Computed values

According to rMS-RPBEl, FeCd₂ in #63 has a D(E) averaged from about 0.2 eV below to about 0.2 eV above E_F of 0.458 states/eV per atom, a spin polarization around the Fermi energy of -34.25 % and a largest local spin magnetic moment μ_spin of 2.803 μ_B.

At the BEEF-vdW level, RuPt in #51 shows a D(E) averaged from about 0.2 eV below to about 0.2 eV above E_F of 1.712 states/eV per atom and an avg. Fermi velocity v_F of 2.813 10⁵ m/s.

At the HISS level, Mg₂Cu₃Sb in #166 shows a D(E) averaged from about 0.2 eV below to about 0.2 eV above E_F of 0.232 states/eV per atom.

According to DFT (LDA), LiMn₃S₄F₂ in #164 (uniaxial strain ε = -2% along [112̄0]) has a D(E) averaged from about 0.2 eV below to about 0.2 eV above E_F of 0.395 states/eV per atom, a spin polarization around the Fermi energy of 61.98 % and a largest local spin magnetic moment μ_spin of 4.199 μ_B.

According to OFR2, RuNiCuAl₂ in #107 (uniaxial strain ε = +2.4% along [110]) has a D(E) averaged from about 0.2 eV below to about 0.2 eV above E_F of 0.455 states/eV per atom.

According to MS2, Mg2AuN in R-3m has a D(E) averaged from about 0.2 eV below to about 0.2 eV above E_F of 0.175 states/eV per atom and an avg. Fermi velocity v_F of 6.020 10⁵ m/s.

According to HSEsol, ordered Al₀.₅In₀.₅Sc in #63 (using the MgSc₂In cell parameters) has a D(E) averaged from about 0.2 eV below to about 0.2 eV above E_F of 0.407 states/eV per atom.

According to HSEsol, aluminum antimonide in #194 (-2% isotropic strain within the (0001) plane) has a D(E) averaged from about 0.2 eV below to about 0.2 eV above E_F of 0.290 states/eV per atom, an avg. Fermi velocity v_F of 8.169 10⁵ m/s and an average in-plane stress (tensile positive) of -2.434 GPa.

At the DFT (LDA) level, Zr₂Ru₃In in #123 shows a D(E) averaged from about 0.2 eV below to about 0.2 eV above E_F of 0.414 states/eV per atom.

According to DFT (LDA), Pd₃PtIn₄ in #6 has a D(E) averaged from about 0.2 eV below to about 0.2 eV above E_F of 0.425 states/eV per atom.

At the hybrid DFT (HSE06) level, Sn₄MgS₅ in #166 shows a D(E) averaged from about 0.2 eV below to about 0.2 eV above E_F of 0.017 states/eV per atom.

According to AM05, AgNiSb₂ in #164 has a D(E) averaged from about 0.2 eV below to about 0.2 eV above E_F of 0.353 states/eV per atom and an avg. Fermi velocity v_F of 7.589 10⁵ m/s.

At the AM05 level, SrGa₂B₂N in #139 shows a D(E) averaged from about 0.2 eV below to about 0.2 eV above E_F of 0.203 states/eV per atom.

According to DFT (LDA), Ti₄RuPd in #123 (-3% isotropic strain within the (001) plane) (remark: doubtful: the average over energy may be far from the value at the Fermi level itself, and can even change the other way) has a D(E) averaged from about 0.2 eV below to about 0.2 eV above E_F of 0.788 states/eV per atom.

At the DFT (r2SCAN) level, Mg₂ScCu in #216 (using the Mg₂ScPd cell parameters) shows a D(E) averaged from about 0.2 eV below to about 0.2 eV above E_F of 0.555 states/eV per atom, an avg. Fermi velocity v_F of 4.194 10⁵ m/s, an unscreened plasma energy averaged over polarisation directions of 3.883 eV and a (ρλ)_avg over directions of 16.17 10⁻¹⁶ Ω m².

At the hybrid DFT (HSE06) level, Bi2AsS in R-3m shows a D(E) averaged from about 0.2 eV below to about 0.2 eV above E_F of 0.395 states/eV per atom, an avg. Fermi velocity v_F of 9.496 10⁵ m/s, a C11 of 88.22 GPa, a C12 of 52.89 GPa, a C13 of 59.45 GPa and a C33 of 123.0 GPa.